Task: estimate the r2SCAN+rVV10 result for the reaction H* + H* → H2(g) (recombinative desorption) at the two atoms of one dimer (Si-H and Si-H) on H-covered Ge(001)-2×1, with its top layer of Si (2.56 nm² cell).
Answer: d(H–H) at the TS (bond formed) 0.95 Å, R(Si-H) in the transition-state geometry, shorter of the two bonds broken 1.70 Å, TS bond length of the longer of the two Si–H bonds that are cleaved 2.11 Å and ν<sub>i</sub>(TS), lower bound 786 cm⁻¹

Task: estimate the r2SCAN+rVV10 result for the reaction N-H* + Ge2H6 → N-GeH2(GeH3)* + H2 on amorphous Si2N2O with 1.7 NH2, 3.4 OH and 3.4 NH per nm² (1.18 nm² cell) (remark: one patch of a glass that a learned potential made; the slab has a lower form).
Answer: H-H separation at the saddle point (bond formed in the reaction) 1.94 Å, d<sub>TS</sub>(Ge–N) of the bond formed in the reaction 2.01 Å, d<sub>TS</sub>(N–H) of the bond cleaved in the reaction 1.03 Å, d<sub>TS</sub>(Ge–H) of the bond cleaved in the reaction 2.24 Å and lower bound on the imaginary frequency along the reaction coordinate at the transition state 219 cm⁻¹

Q: What does r2SCAN+rVV10 give for the reaction Si-H* + aniline → Si-NHPh* + H2 on β-Si3N4(0001) with 6.0 Si-H and 6.0 NH per nm² (1.50 nm² cell)?
A: The H-H separation at the saddle point (bond formed in the reaction) is 1.02 Å, the d<sub>TS</sub>(N–Si) of the bond formed in the reaction is 1.96 Å, the d<sub>TS</sub>(Si–H) of the bond cleaved in the reaction is 1.79 Å, the d<sub>TS</sub>(N–H) of the bond cleaved in the reaction is 1.26 Å, the lower bound on the imaginary frequency along the reaction coordinate at the transition state is 1287 cm⁻¹ and the ZPE(TS) − ZPE(separated reactants) is -0.10 eV.

Task: estimate the r2SCAN+rVV10 result for the reaction O-H* + MoCp2H2 → O-MoH(C5H5)2* + H2 (MoCp2H2 = bis(cyclopentadienyl)dihydridomolybdenum) on methylated amorphous SiO2 (a model of SiOCH), with 2.8 Si-CH3 and 1.4 OH per nm² (1.45 nm² cell) (remark: one patch of a glass that a learned potential made; the slab may have a lower form).
Answer: H-H separation at the saddle point (bond formed in the reaction) 0.79 Å, d<sub>TS</sub>(Mo–O) of the bond formed in the reaction 2.80 Å, d<sub>TS</sub>(O–H) of the bond cleaved in the reaction 1.71 Å, d<sub>TS</sub>(Mo–H) of the bond cleaved in the reaction 2.30 Å and lower bound on the imaginary frequency along the reaction coordinate at the transition state 501 cm⁻¹